Computed values

Calculations on an O atom (bonded to 3 In at 2.07 to 2.21 Å) in amorphous In-Ga mixed oxide with a molar In-to-Ga ratio of 2:1 (non-defective cell, melt-quench realization 1) with r2SCAN (remark: such values missed their lab check; a learned potential made the glass) yield a quadrupole coupling C_Q of ¹⁷O of 3.90 MHz and a field-gradient asymmetry η of 0.23.

With r2SCAN, we obtain for a vacancy of O next to a vacancy of O in cubic Y2O3 [Ia-3] (in its lowest form at each charge) (remark: a doubtful electronic state; not checked against measurements) a transition level above valence band (0/-1) of 4.39 eV, a pressure coefficient of the transition level's height above the valence band (0/-1) of 13 meV/GPa and a pressure coefficient of the transition level's depth below the conduction band (0/-1) of 15 meV/GPa.

With transition-state theory on rev-vdW-DF2//r²SCAN+rVV10, we obtain for the reaction Si2H6(g) → Si2H5* + H* (dissociative adsorption) at the two atoms of one dimer (bare Si and bare Si) on clean Si0.75Ge0.25(001)-2×1 (2.41 nm² cell) (remark: r2SCAN+rVV10 missed its lab check on barriers; one random arrangement of the alloy) a log10 of the rate constant of crossing the barrier in s⁻¹ (from the adsorbed state, 800 °C) of 10.4 and a log10 of the rate constant of crossing the barrier in s⁻¹ (from the adsorbed state, 1000 °C) of 10.6.

With HSE06 (partly with r²SCAN force constants) + T-matrix and Boltzmann transport, we obtain for Sc on Ga's site in β-Ga2O3 [C2/m] (octahedral Ga site, neutral, averaged over directions) (remark: the same calculation in r2SCAN missed its lab check) a lattice thermal conductivity at 300 K (1e17 defects/cm³) of 16.2 W/(m K), a lattice thermal conductivity at 300 K (1e18 defects/cm³) of 16.2 W/(m K), a lattice thermal conductivity at 300 K (1e19 defects/cm³) of 16.2 W/(m K), a lattice thermal conductivity at 300 K (1e20 defects/cm³) of 15.8 W/(m K) and a lattice thermal conductivity at 300 K (1e21 defects/cm³) of 13.3 W/(m K).